First-principles data

a (10-10)-oriented trigonal AuCuIn2 surface in P-3m1, #164 (3.6 Å film) was studied in PET-OMat-S (machine-learned potential), where its γ_surf equals 0.58 J m⁻².